Q: What does harmonic transition-state theory on r2SCAN+rVV10//rev-vdW-DF2 give for Zn(C2H5)2F* → Zn(C2H5)F* + C2H5* on Ru(0001) (remark: the same calculation in rev-vdW-DF2 missed its lab check on barriers)?
A: The log10 of the forward rate constant in s⁻¹ at 200 °C is 11.9, the log10 of the forward rate constant in s⁻¹ at 300 °C is 12.1, the log10 of the forward rate constant in s⁻¹ at 400 °C is 12.2 and the log10(k_rev/s⁻¹) at 300 °C, per site at unit coverages is 8.5.

Task: estimate the harmonic transition-state theory on optB88-vdW//rev-vdW-DF2 result for the reaction acac* + HCOOH* → Hacac* + HCOO* on Mo(321) (Hacac: acetylacetone (enol), acac: acetylacetonate) (remark: the same calculation in rev-vdW-DF2 missed its lab check on barriers; the barrier may be too low, as DFT didn't follow the whole path).
Answer: log10(kf/s⁻¹) at 200 °C, per site at unit coverages 2.6, log10(kf/s⁻¹) at 300 °C, per site at unit coverages 4.1, log10(kf/s⁻¹) at 400 °C, per site at unit coverages 5.2 and log10(k_rev/s⁻¹) at 300 °C, per site at unit coverages 1.5